DFT results

PBEsol predicts that Cs substituting for Ba in Ba4O3 [P-43m] (1 in 16) has a substitutional energy of 1.17 eV.

r2SCAN predicts that the (110) surface plane of Sc4RuAg3 [P4/mmm] (6.9 Å film) has an average nearest-neighbor distance of 2.797 Å, a film thickness (nucleus to nucleus) of 4.748 Å and a separation of the closest pair of atoms of 2.601 Å.

MACE-MPA-0 (machine-learned potential) predicts that Ti2MnIn [P4/mmm] (remark: doubtful: it relaxed to a cell whose proportions differ from the given one's by over 8%; without LO-TO splitting) has a highest phonon wavenumber at q = 0 (without LO–TO splitting) of 215 cm⁻¹.

r2SCAN gives a neutral Sc vacancy (site 1 of 4) in Sc4Al3N7 [Cm] (42-atom cell, from the pure elements) a ΔE_f of 9.42 eV.

HSE06 predicts that the (110) surface plane of dipotassium hexafluoronickelate [Fm-3m] (8.6 Å film) has a surface energy per unit area of 0.19 J/m^2.

r2SCAN gives the (100) surface plane of La3Mn2N5 [Immm] (3.6 Å film) (remark: not the ground state) a maximum spin magnetic moment on a single atom of 3.416 μ_B.

N12-SX gives Be replacing Fe (BeFe) in diiron trioxide [R-3c] (25% Be) a net μ_spin per cell of 4 μ_B and a maximum spin magnetic moment on a single atom of 1.206 μ_B.

HSE06 predicts that a (110) film of NbMo (about 9 Å thick, with W for the outermost Nb) has a computed band gap E_g of 0.00 eV.

PET-OMAD-S (machine-learned potential) gives the (001) surface plane of TaNbC2 [I41/amd] (4.4 Å film) a surface energy per unit area of 1.71 J/m^2.

r2SCAN gives La2RhAl4Ge2 [C2/m] a cell length a of 6.088 Å, a b of 6.088 Å and a lattice parameter c of 10.59 Å.

r2SCAN+D3(BJ) gives BiSb5Se3Te6 [P3m1] a cell length a of 4.213 Å and a lattice parameter c of 30.34 Å.

SOGGA gives the neutral Ni vacancy (VNi) (site 2 of 3) in Fe2CoNi5 [Pbam] (32-atom cell, from the pure elements) (remark: doubtful: it includes the strain energy of another functional's geometry) a ΔE_f of 2.34 eV.

r2SCAN gives HfTiIr2Ni4Ge4 [I4mm] a computed band gap E_g of 0.00 eV.

HSE06 gives a film with its surfaces parallel to the (11-20) planes of NiSn (about 14 Å thick, with Ge for the outermost Sn) a density of states within about 0.2 eV of the Fermi energy of 0.397 states/eV per atom.

r2SCAN+D3(BJ)-ATM predicts that the neutral Au vacancy (VAu) (next to 3 Au, 3 In and 6 Pd) in Pd4Au3In2 [C2/m] (36-atom cell, from the pure elements) has a ΔE_f of 0.96 eV.

HSE06 predicts that a neutral Pd-on-Hf antisite (PdHf) (6-fold site) in Hf3Pt2PdZnIn2 [Cm] (27-atom cell, from the pure elements) (remark: doubtful: it includes the strain energy of another functional's geometry) has a ΔE_f of 1.62 eV.

LDA gives the (100) surface plane of BaPtSi3 [I4mm] (11.0 Å film) (remark: doubtful: it includes the strain energy of another functional's geometry) a surface energy per unit area of 1.07 J/m^2.

HLE16 predicts that the neutral Cs vacancy (VCs) in CsBaIrH6 [F-43m] (72-atom cell) has a computed widest gap in the density of states around E_F of 3.891 eV and a computed energy of the lowest unoccupied state relative to the highest occupied state of 0.000 eV.

r2SCAN predicts that a neutral Rh-on-Ga antisite (RhGa) (site 3 of 3) in Ca2Rh3NiGa4 [P-4m2] (30-atom cell) has an average nearest-neighbor outward relaxation at the defect site of -0.036 Å and a maximum host-atom displacement of 0.223 Å.

r2SCAN gives Cu2HgSiSeSTe2 [Cm] a heat of formation of -0.26 eV per atom.

HSE12s gives Mg2SnGe2O8 [C2/m] a m_e* of 0.34 mₑ.

LAK predicts that a neutral Al-on-Ag antisite (AlAg) in Ti2AgAl3 [P3m1] (24-atom cell) has a density of states within about 0.4 eV of the Fermi energy of 0.583 states/eV per atom.

r2SCAN+SOC gives Al replacing S (AlS) (site 2 of 3) in hafnium trisulphide [P21/m] (1 in 24) (remark: doubtful: it includes the strain energy of another functional's geometry) a substitutional energy of 0.59 eV.

LDA predicts that a film with its surfaces parallel to the (110) planes of Ru2Co2NiSi10 (about 9 Å thick (on the ordered crystal's own axes), with Ir for the outermost Co) has a computed band gap E_g of 0.00 eV.